Computed values

hydroxylated α-Al2O3(0001) (15.3 bridging OH/nm²), O atom (in C3NiO3; bonded to C; one of 3 alike) of the adsorbed product of the step Ni(CO)4 → Ni(CO)3* + CO, 0.73 nm⁻² coverage by PBEsol ΔSCF on r2SCAN+rVV10 geometries (remark: its lab check passed, but had no case like this; the product may have lower forms; less sure, as electrons probably drifted into a level that the hole pulls down) → EB(O 1s) (adsorbate-free surface E_vac = 0, calibrated to one experimental line) 538.15 eV, ΔEB(O 1s) relative to the substrate line 3.80 eV
AlN(10-10) with one NH2 on each surface Al atom and one H on each surface N atom, O atom (in C5H7O2, which has no bond to the surface; bonded to C; accepting 3 H bonds from N; one of 2 alike) of reacted acetylacetone (enol) (split into C5H7O2 (with no bond to the surface) and H (on N)), 1.08 nm⁻² coverage by HSE06 ΔSCF on r2SCAN+rVV10 geometries (remark: its lab check passed, but had no case like this; other products may be lower) → EB(O 1s) (adsorbate-free surface E_vac = 0, calibrated to one experimental line) 534.83 eV
α-cristobalite SiO2 (101) with silanol number αOH = 4.9 nm⁻² (single silanols), surface O atom (bonded to Si, and to Mg of the adsorbate; 0.3 Å below the adsorbate-free surface's top heavy atom) beside the adsorbed product of the step O-Mg(C5H5)* + O3 → O-Mg(C5H5O3)* (earlier: MgCp2 binds at O-H and loses Cp as CpH), 0.61 nm⁻² coverage by HSE06 ΔSCF on r2SCAN+rVV10 geometries (remark: its lab check passed, but had no case like this; the product may have lower forms) → EB(O 1s) (adsorbate-free surface E_vac = 0, calibrated to one experimental line) 535.68 eV, ΔEB(O 1s) relative to the substrate line -2.27 eV
hydroxylated (-111) face of monoclinic-phase ZrO2 bearing 4.5 bridging OH groups per square nanometer, surface O atom (bonded to 2 Zr, and to O of the adsorbate; 0.3 Å below the adsorbate-free surface's top heavy atom) beside adsorbed atomic O, 0.75 nm⁻² coverage by PBEsol ΔSCF on r2SCAN+rVV10 geometries (remark: its lab check passed, but had no case like this; a bond of the surface opens; less sure, as electrons probably drifted into a level that the hole pulls down) → EB(O 1s) (adsorbate-free surface E_vac = 0, calibrated to one experimental line) 536.69 eV, ΔEB(O 1s) relative to the substrate line 1.86 eV
hydroxylated (001) face of monoclinic-phase HfO2 bearing 7.6 bridging OH groups per square nanometer, O atom (in CHO2; bonded to C, and to Hf of the surface) of reacted HCOOH (split into CHO2 (on Hf) and H (on O)), 0.95 nm⁻² coverage by PBEsol ΔSCF on r2SCAN+rVV10 geometries (remark: its lab check passed, but had no case like this; other products may be lower) → EB(O 1s) (adsorbate-free surface E_vac = 0, calibrated to one experimental line) 537.13 eV, ΔEB(O 1s) relative to the substrate line 1.73 eV
(0001) face of hexagonal-phase La2O3 after hydroxylation, with OH at an areal density of 10.0 nm⁻², surface O atom (bonded to 5 La; 3.3 Å below the adsorbate-free surface's top heavy atom) beside reacted F2 (split into 2 × F (on La)), 0.83 nm⁻² coverage by r2SCAN ΔSCF on r2SCAN+rVV10 geometries (remark: its lab check passed, but had no case like this; one of several forms of this termination; the surface is metastable, as it has a lower form; other products may be lower; a little less sure, as it converged slowly) → EB(O 1s) (adsorbate-free surface E_vac = 0, calibrated to one experimental line) 531.86 eV